a-InGaZnO (In:Ga:Zn = 3:1:2), O atom (bonded to 3 In and 1 Zn; 3.17 Å from the defect) at an O vacancy with one H 4.4 Å away (charge -1; as H on metal; the missing O was bonded to 3 In; the metals nearest to the vacant site are In at 1.5 Å, In at 2.2 Å, Ga at 2.5 Å, In at 2.7 Å and In at 3.5 Å) by HSE06 on r2SCAN geometries (remark: such values missed their lab check; a learned potential made the glass; it may ionize in a larger cell; metals trap two of the electrons, and in HSE06 such forms are almost never as stable as charge +1; includes a lasting rearrangement of the glass) → ¹⁷O quadrupolar coupling constant C_Q -1.99 MHz
a-In-Ga-O (cation ratio In:Ga = 1:5), O atom (bonded to 1 In and 2 Ga at 1.83 to 2.21 Å), defect-free, quenched sample 4 by LAK on r2SCAN geometries (remark: such values missed their lab check; a learned potential made the glass) → ¹⁷O quadrupolar coupling constant C_Q -4.04 MHz